- single H atom inserted into amorphous Ru72B28, 1.80, 1.91, 1.98 and 2.07 Å from four nearby ruthenium atoms, at one cell's lowest-energy site: r²SCAN (remark: a learned potential made the glass) net Bader charge of the hydrogen atom -0.17 e, approximate partial atomic volume of hydrogen 1.5 Å^3, largest shift in a host atom's position (one boron atom) 0.05 Å